Calculated properties

[PBEsol] Cd12Hg2La2Zn3 [C2/m, monoclinic]: mean linear thermal expansion at 300 K in the full quasi-harmonic approximation by PBEsol = 27.4 10⁻⁶/K
[PBEsol] B2 TmMg [Pm-3m]: mean linear thermal expansion at 300 K in the full quasi-harmonic approximation by PBEsol = 15.5 10⁻⁶/K, share of the other modes' expansion at 300 K that stiffening modes cancel, by PBEsol = 0.0 %, adiabatic warming under pressure at 300 K by PBEsol = 8.2 K/GPa
[PBEsol, fully quasi-harmonic] HfTi2O [Cmmm]: mean linear thermal expansion at 300 K in the full quasi-harmonic approximation by PBEsol = 8.1 10⁻⁶/K
[PBEsol] AsRuV14 [Pm-3m, cubic]: mean linear thermal expansion at 300 K in the full quasi-harmonic approximation by PBEsol = 8.2 10⁻⁶/K, share of the other modes' expansion at 300 K that stiffening modes cancel, by PBEsol = 0.0 %
[PBEsol] Mg2Mo5N9Zn2 [R3m, rhombohedral]: mean linear thermal expansion at 300 K in the full quasi-harmonic approximation by PBEsol = 5.9 10⁻⁶/K, share of the other modes' expansion at 300 K that stiffening modes cancel, by PBEsol = 0.0 %
[PBEsol] Ge2HoPd2 [I4/mmm, tetragonal]: mean linear thermal expansion at 300 K in the full quasi-harmonic approximation by PBEsol = 13.9 10⁻⁶/K, share of the other modes' expansion at 300 K that stiffening modes cancel, by PBEsol = 0.0 %
[PBEsol, fully quasi-harmonic] BiIrZr [F-43m, cubic]: mean linear thermal expansion at 300 K in the full quasi-harmonic approximation by PBEsol = 7.5 10⁻⁶/K
[PBEsol] NbSiZr [I4/mmm, tetragonal]: mean linear thermal expansion at 300 K in the full quasi-harmonic approximation by PBEsol = 6.4 10⁻⁶/K, share of the other modes' expansion at 300 K that stiffening modes cancel, by PBEsol = 0.0 %